ZnSeO3·H2O (P21/c): theory against experiment

### Formation energy
| source | value | notes |
|---|---|---|
| r2SCAN meta-GGA | -1.135 eV/atom | calculated |
| r2SCAN+rVV10 | -1.171 eV/atom | calculated |
| measured | -943.9 kJ/mol for ZnSeO3(H2O), or -1.223 eV/atom | formation enthalpy, 298 K, approximate, derived from dissolution enthalpy, acid solution calorimetry |
| measured | -931.01 kJ/mol for ZnSeO3(H2O), or -1.2062 eV/atom | formation enthalpy, single crystal, 298 K, solution calorimetry |

### Density
| source | value | notes |
|---|---|---|
| r2SCAN+rVV10 | 4.06 g/cm³ | calculated |
| r2SCAN meta-GGA | 3.86 g/cm³ | calculated |
| measured | 3.83 g/cm³ | monoclinic |
| measured | 3.886 g/cm³ | monoclinic, calculated from lattice parameters, X-ray density |